Li2PdH4(1 0 1) surface (space group I4/mmm), t_film = 7.4 Å; DFT-PBE; surface formation energy 0.19 J m⁻²
Ta2O5 (space group Cmmm), (010) surface, 19.5 Å film; PW91 (remark: doubtful: it includes the strain energy of another functional's geometry); surface formation energy 0.55 J m⁻²
stishovite (silicon dioxide), (1 0 0)-oriented surface, t_film = 10.5 Å; r2SCAN+rVV10 (remark: doubtful: it includes the strain energy of another functional's geometry); surface formation energy 1.68 J m⁻²; vs expt.: SiO2 (phase not stated): mean surface energy = 0.287 J/m²
NiSi (nickel monosilicide) (space group Pmmn), (0 1 0)-oriented surface, t_film = 6.5 Å; DFT-PBE (remark: doubtful: it includes the strain energy of another functional's geometry); surface formation energy 1.65 J m⁻²
Mg2ZnO3 (space group P-3m1), (10-10) surface, 10.3 Å film; DFT-PBEsol (remark: doubtful: it includes the strain energy of another functional's geometry); surface formation energy 3.13 J m⁻²
HfSiC2 (space group R3m), (11-20) surface, 9.9 Å film; PET-MAD-S 1.6 (machine-learned potential); surface formation energy 1.52 J m⁻²
Ga2Al2As3Sb(11-20) surface (space group R3m), t_film = 6.1 Å; DFT-PBEsol; surface formation energy 0.71 J m⁻²
BaFe2PAs(1 0 0) surface (space group I4mm), t_film = 3.8 Å; DFT-PBEsol (remark: doubtful); surface formation energy 1.56 J m⁻²
β-yttrium pyrosilicate(1 1 0) surface, t_film = 5.4 Å; vdW-DF-cx (remark: doubtful: it includes the strain energy of another functional's geometry); surface formation energy 1.40 J m⁻²
VW (space group Cmmm), (010) surface, 6.6 Å film; DFT-PBE (remark: doubtful: it includes the strain energy of another functional's geometry); surface formation energy 2.95 J m⁻²
L10 CoPt (space group P4/mmm), (110) surface, 5.7 Å film; rVV10 (remark: doubtful: it includes the strain energy of another functional's geometry); surface formation energy 2.35 J m⁻²
Ti2Ag(1 1 0) surface (space group I4/mmm), t_film = 16.1 Å; DFT-r2SCAN; surface formation energy 2.05 J m⁻²
NbN (niobium mononitride) (space group I41md), (1 1 0)-oriented surface, t_film = 6.2 Å; PW91 (remark: doubtful: it includes the strain energy of another functional's geometry); surface formation energy 2.73 J m⁻²
KNiS2(0 0 1) surface (space group C2/c), t_film = 7.6 Å; AM05; surface formation energy 0.56 J m⁻²
W2Si3Ge(0 1 0) surface (space group Amm2), t_film = 4.6 Å; DFT (LDA) (remark: doubtful: it includes the strain energy of another functional's geometry); surface formation energy 2.40 J m⁻²
MnP-type ZrTe (space group Pnma), (010) surface, 7.6 Å film; DFT-PBE; surface formation energy 0.87 J m⁻²
Li2HfF6 (lithium hexafluorohafnate) (space group P-31m), (10-10)-oriented surface, t_film = 4.3 Å; DFT-PBEsol; surface formation energy 0.30 J m⁻²
GeSc2Te4(1 0 0) surface (space group I-4m2), t_film = 8.9 Å; DFT-PBEsol (remark: doubtful: it includes the strain energy of another functional's geometry); surface formation energy 0.36 J m⁻²
Li2TaNbO6 (space group R-3), (11-20) surface, 5.2 Å film; DFT-PBE (remark: doubtful: it includes the strain energy of another functional's geometry); surface formation energy 0.78 J m⁻²
Ga5P2As2Sb (space group R3m), (11-20) surface, 6.1 Å film; MACE-MPA-0 (machine-learned potential); surface formation energy 0.54 J m⁻²
W4Mo (space group R-3m), (0001) surface, 4.5 Å film; DFT-PBEsol; surface formation energy 3.85 J m⁻²
GaVC2(11-20) surface (space group P63mc), t_film = 8.2 Å; DFT-PBEsol; surface formation energy 1.90 J m⁻²
Pt2Mo-type VNi2 (space group Immm), (001) surface, 11.1 Å film; MACE-MPA-0 (machine-learned potential); surface formation energy 2.64 J m⁻²
NaZnSb (sodium zinc antimonide) (space group P4/nmm), (1 0 0)-oriented surface, t_film = 8.8 Å; WC; surface formation energy 0.50 J m⁻²